Computed values

We ran LDA on r2SCAN+rVV10 geometries on a free-standing (100) film of 5 cation layers cut from non-polar orthorhombic (Pbcn) Hf0.5Zr0.5O2 (indexed on a 4.9 × 5.7 × 5.2 Å cell, Hf and Zr in alternate planes, bare) (remark: not checked against measurements) and found that its surface energy γ (mean of both faces) is 2.06 J m-2, its energy difference E − Em (m: bulk monoclinic P21/c phase) is 956.4 meV per cation, its E(parent bulk) − E(monoclinic P21/c bulk) is 194.4 meV per cation and its absolute difference in E_vac between the top and bottom surfaces is 0.00 eV. When the (111) intrinsic stacking fault in aluminium arsenide (AlAs) (space group No. 216) (εzz = −3% (z ∥ plane normal), enthalpy at the corresponding fixed σzz, repeat distance 45 Å) is calculated with HSE06 on r2SCAN geometries (remark: not checked against measurements), the calculated energy gap Eg of the pristine crystal (no fault) is 1.830 eV. We ran HSE06 on r2SCAN geometries on the recoil ejection of SiH from the surface of Si(100)-(2×1), with one NH2 and one H on each dimer, and every NH2 on the same side of the row (center-of-mass impulse on SiH along the outward normal, with its Si atom 2.28 Å below the highest atom and 3 Si-Si bonds to the substrate, cell area 1.18 nm², T = 0 K) (remark: the same calculation in r2SCAN missed its lab check on differences between elements' cohesive energies) and found that its E_removal (neutral SiH to infinite separation, unrelaxed) is 7.11 eV. When the gas-phase reaction SiF3(O2CH) → SiF3 + O2CH is calculated with r2SCAN-D4//PBE0-D3(BJ) (remark: not checked against measurements), the reaction enthalpy for bond cleavage at 298 K is 472.5 kJ mol⁻¹. When the aqueous cleavage of the Si-O bond of Si(OH)2-O in the ring Si(OH)2O(SiH2O)3 (a cluster model of SiO2) by F⁻ (explicit solvation by 3 further H2O, 1 mol dm⁻³ etchant, by an associative mechanism) is calculated with ωB97M-V/SMD//B3LYP-D4 (remark: this method missed its lab check; the change with temperature is unreliable), the activation free energy at 80 °C (largest rise from the reactants or any earlier minimum) is 70.8 kJ mol⁻¹ and the common logarithm of the transition-state theory (TST) rate per bond per second in 1 molar etchant at 80 °C is 2.4. We ran transition-state theory on RPBE//r2SCAN+rVV10 on the reaction SbH3(g) → SbH2* + H* (dissociative adsorption) at neighbouring atoms of two dimers in one row (bare Ge and bare Ge) on 2×1 reconstruction of the clean Ge(001) surface (2.56 nm² slab cell) (remark: r2SCAN+rVV10 missed its lab check on barriers; a barrierless path may exist) and found that its decadic logarithm of the rate per available site in 1/s, from the gas phase over the barrier, at 1 Torr and 300 °C is 0.0, its decadic logarithm of the rate per available site in 1/s, from the gas phase over the barrier, at 1 Torr and 400 °C is 0.3 and its decadic logarithm of the rate per available site in 1/s, from the gas phase over the barrier, at 1 Torr and 500 °C is 0.6. We ran PW6B95-D3(BJ)//ωB97X-D3(BJ) on an intermediate species in the vapor-phase ligand exchange of MoO2Cl2 with BH3 producing MoH(O)2Cl and BH2Cl (singlet, whose only reacting bonds are the old Mo-Cl and the new Mo-H, off the path) (remark: not checked against measurements) and found that its relative enthalpy at 298 K (vs. separated reactants) is -80.1 kJ mol⁻¹. We ran ωB97X-D3(BJ) on gaseous GeH3 and found that its total dipole moment is 0.02 D. When tetragonal (P42/nmc) HfO2 with Al on 6.25% of the cation sites and Ta on 6.25% of the cation sites (clamped to the polar phase's (001) plane at 0% biaxial strain, in its own lowest orientation, one quasi-random Hf28Al2Ta2O64 cell) is calculated with r2SCAN+rVV10 (remark: not checked against measurements; the tetragonal cell is distorted, and is tetragonal only on average), the min(apc, bpc, cpc) is 4.979 Å, the length of the middle pseudocubic axis is 5.076 Å and the longest pseudocubic lattice constant is 5.233 Å. When the gas-phase reaction N(CH3)3 → CH3N(CH2)CH3 + H is calculated with optB88-vdW//PBE0-D3(BJ) (remark: not checked against measurements), the molar reaction enthalpy at 298 K is 371.9 kJ mol⁻¹. We ran PBEsol ΔSCF on HSE06 geometries on a C atom (bonded to 4 Si at 1.86 to 1.90 Å; 0.7 Å into the 4H-SiC from the interface at the C face (000-1) of 4H-SiC) in a stack of SiO2/4H-SiC (polar faces) (remark: atoms' shifts narrowly missed their lab check; one small model of the interface) and found that its C 1s XPS peak shift toward higher binding energy from the average position inside the 4H-SiC is 0.20 eV, its initial-state C 1s core-level BE shift with the mean line inside the 4H-SiC taken as zero is -0.02 eV and its ΔBE(C 1s) from final-state screening (vs. 4H-SiC interior average) is 0.22 eV. When an O atom (bonded to 2 In, 1 Ga and 1 Zn; 3.26 Å from the defect) at an O vacancy (charge 0; the missing O was bonded to 1 In, 1 Ga and 1 Zn; nearest metals Ga at 1.5 Å, In at 1.9 Å, Zn at 3.0 Å, Zn at 3.4 Å and Zn at 3.7 Å) in low-density amorphous InGaZnO4 (5.24 g/cm³) is calculated with HSE06 on r2SCAN geometries (remark: such values missed their lab check; a learned potential made the glass), the ¹⁷O quadrupolar coupling constant C_Q is 3.08 MHz. We ran PBE0-D3(BJ)//ωB97X-D3(BJ) on the gas-phase dissociative electron attachment e⁻ + HfEt(NMe2)3 → HfEt(NMe2)2 + NMe2⁻ (remark: not checked against measurements) and found that its thermochemical reaction threshold ΔE(0 K) is 3.65 eV. We ran ωB97M-V//ωB97X-D3(BJ) on gaseous RuCl3(OH) (name: trichloro(hydroxo)ruthenium) and found that its Ru 4d character of the excess-electron orbital in the relaxed anion is 81 %, its Ru 5s character of the excess-electron orbital in the relaxed anion is 10 %, its Cl 3p character of the excess-electron orbital in the relaxed anion is 6 % and its √⟨r²⟩ of the excess-electron orbital at the anion's equilibrium structure is 1.2 Å. We ran RPBE//rev-vdW-DF2 on Cl loss from SiCl3N(CH3)2* to give SiCl2N(CH3)2* and Cl* on the Si-terminated (210) facet of TiSi (axis convention b < c < a) (remark: the reactant is unbound in this method, so this means little) and found that its ETS − EIS, with the adsorbed reactant as initial state is 0.64 eV. When MoNF5* dissociation to MoNF4* and F* on the Mo/N termination of β-Mo2N(001) is calculated with r2SCAN+rVV10//rev-vdW-DF2 (remark: this method puts whole depositions too far uphill; may include the slab's own magnetism), the surface reaction energy ΔE, each adsorbate in its own cell is -1.27 eV. When the aqueous conversion of [Fe(C2H4NO2)(H2O)4]²⁺ (octahedral, sextet, ligand bound by 1 O on N and 1 carbonyl O, protonated at amide N) to [Fe(C2H5NO2)(OH)(H2O)4]²⁺ (octahedral, sextet, ligand bound by 1 carbonyl O, protonated at O on N and amide N) (balanced by liquid water; ligand, in any protonation state: acetohydroxamate) is calculated with ωB97M-V/SMD//B3LYP-D4 with no outer waters (remark: not checked against measurements), the standard Gibbs energy change at 25 °C is 35.1 kJ mol⁻¹. We ran r2SCAN+rVV10 on an O atom (in C7H19HfN2O; bonded to C and Hf; accepting an H bond from O) of the adsorbed product of the step O-Hf(NEtMe)3* + MeOH → O-Hf(NEtMe)2(OMe)* + HNEtMe (earlier: Hf(NEtMe)4 binds at O-H and loses NEtMe as HNEtMe) on low-cristobalite SiO2 (101) facet terminated by single silanols at 4.9/nm² (0.61 nm⁻² coverage) (remark: the product may have lower forms) and found that its O–C bond length is 1.41 Å, its O–Hf bond length is 1.99 Å, its H-to-acceptor distance in the hydrogen bond received from oxygen is 1.65 Å and its z coordinate relative to the highest non-hydrogen atom of the slab without adsorbate is 1.3 Å. We ran PBE0-D3(BJ)//ωB97X-D3(BJ) on the InBr2⁺ + I + 2e⁻ channel in electron ionization of gaseous InBr2I (remark: not checked against measurements) and found that its thermochemical reaction threshold ΔE(0 K) is 10.40 eV. When substitutional rhodium on the silicon site in alpha-trisilicon tetranitride (at the 6c position, 4 × N at ⟨d⟩ = 1.74 Å) is calculated with r2SCAN with HSE06 band edges (remark: less sure for a partly filled d or f shell; the host's gap may be too narrow), the ε(+1/0) − Ev is 1.82 eV, the Ec − ε(+1/0) is 4.31 eV, the ε(0/−1) − Ev is 2.89 eV, the Ec − ε(0/−1) is 3.25 eV, the ε(−1/−2) − Ev is 4.12 eV and the Ec − ε(−1/−2) is 2.01 eV. We ran rev-vdW-DF2//r2SCAN+rVV10 on bis(acetylacetonato)dioxomolybdenum adsorbed on amorphous WO3 with 4.1 OH per nm² (a model of tungsten's native oxide) (1.46 nm² cell) (remark: not checked against measurements; one patch of a glass that a learned potential made) and found that its molecular adsorption energy (negative if bound) is -1.32 eV. When gaseous Al(NCO)2 (name: bis(isocyanato)aluminium) is calculated with CCSD(T)//ωB97X-D3(BJ) (remark: not checked against measurements), the first vertical ionization energy is 8.66 eV, the IP_ad is 7.60 eV, the EA_vert is 1.91 eV, the electron affinity (adiabatic) is 2.48 eV and the vertical detachment energy of the anion is 3.01 eV. When an O atom (bonded to H and C, and to Ir of the surface; donating an H bond to O) of intact adsorbed MeOH on p(2×2)-O/Ir(111) (0.25 ML, fcc hollow) (0.98 nm⁻² coverage) is calculated with r2SCAN on r2SCAN+rVV10 geometries, the Bader charge on O in the ground state is -1.16 e, the final-state partial charge on O from Bader analysis, including the charge of the core hole is -0.77 e and the screening electrons gained by the adsorbate with the core hole (Bader count, which overstates charge transfer) is 0.33. We ran r2SCAN+rVV10 on the reaction O-H* + SiMe2(tBu)(NMe2) → O-SiMe2(tBu)* + HNMe2 (SiMe2(tBu)(NMe2) = (tert-butyl)(dimethylamino)dimethylsilane) on amorphous Al2O3 with 7.2×10¹⁴ OH/cm² (lateral cell area: 1.11 nm²) (remark: one patch of a glass that a learned potential made; the saddle may be that of another motion; the slab has a lower form) and found that its H–N separation at the saddle point for the bond that forms is 1.02 Å, its Si–O separation at the saddle point for the bond that forms is 1.96 Å, its O–H separation at the saddle point for the bond that breaks is 1.97 Å, its Si–N separation at the saddle point for the bond that breaks is 2.12 Å, its TS imaginary frequency (lower bound) is 72 cm^-1 and its zero-point energy correction to the transition-state energy relative to the separated reactants is 0.18 eV. We ran B3LYP-D4/C-PCM with no outer waters on the aqueous [Al(H2P2O7)(H2O)5]⁺ ion (octahedral, singlet, ligand bound by 1 phosphoryl O, protonated at phosphoryl O ×2; ligand, in any protonation state: pyrophosphate) and found that its bond length from Al to the ligand's phosphoryl O is 1.832 Å, its d_min(Al–OH2) is 1.914 Å and its maximum Al–O(water) bond length is 1.936 Å. When the dissociation of adsorbed Ti(NH3)Cl2 into adsorbed Ti(NH3)Cl and Cl on the N/Ti-terminated TiN(100) surface is calculated with harmonic transition-state theory on RPBE//rev-vdW-DF2 (remark: a lower minimum than the products' lies just after the saddle), the lg(k_rev/s⁻¹) at 300 °C, site-normalised, unit coverages is 13.1. We ran HISS on an interstitially incorporated O2 molecule in amorphous indium-gallium oxide (In:Ga molar ratio of 3:1) (void-adjacent site where it sits as triplet O2 in charge state 0, neither O bonded to a metal, EF at the CBM, relative to O2 gas) (remark: a learned potential made the glass; not checked against measurements, and a related check on crystals missed; without dispersion; one site in one model) and found that its formation energy in charge state 0 is 1.37 eV, its formation energy in charge state -1 is 0.47 eV and its formation energy in charge state -2 is -0.36 eV. We ran scalar-relativistic LDA on the manganese–indium neutral-atom pair in isolation (energies in the center-of-mass system, classical scattering by the repulsive branch of the lowest state identified) (remark: not checked against measurements) and found that its momentum-transfer cross section at 100 eV is 4.38 Å², its momentum-transfer cross section at 300 eV is 2.67 Å², its momentum-transfer cross section at 1000 eV is 1.42 Å² and its momentum-transfer cross section at 3000 eV is 0.759 Å². When substitutional lead on the titanium site in anatase (titanium(IV) oxide) (atoms exchanged with reservoirs of the pure elements) is calculated with r2SCAN with HSE06 band edges (remark: not checked against measurements), the formation energy (EF = Eg/2) is 8.18 eV and the equilibrium charge state for a mid-gap Fermi level is 0.00 e. We ran RPBE//rev-vdW-DF2 on O-precovered Ru(0001) (9.8 O per nm²) with adsorbed CH2C(C)CHC (simulation cell of 1.02 nm² in the surface plane) (remark: the same calculation in rev-vdW-DF2 missed its lab check on clean surfaces; the layer rearranges into a higher form than its reference, and a lower one may exist) and found that its energy of formation from CH4(g) and H2(g) is 8.35 eV and its ΔE_ads relative to the clean surface (positive = weaker adsorption) is 2.24 eV. When a C atom (bonded to 3 H and C) of intact adsorbed EtOH on clean monoclinic ZrO2(-111) slab (0.75 nm⁻² coverage) is calculated with r2SCAN ΔSCF on r2SCAN+rVV10 geometries (remark: not checked against measurements), the core-level C 1s binding-energy shift (relative to C bonded to 3 H and C in gaseous EtOH) is -0.35 eV, the initial-state part of the C 1s shift (relative to C bonded to 3 H and C in gaseous EtOH) is 0.89 eV and the final-state (screening) part of the C 1s shift (relative to C bonded to 3 H and C in gaseous EtOH) is -1.24 eV. We ran LDA on r2SCAN geometries on the (111) intrinsic stacking fault in gold (Au) (space group No. 225) (εzz = +3% (z ∥ plane normal), enthalpy at the corresponding fixed σzz) (remark: not checked against measurements) and found that its planar fault energy is 16.5 mJ/m².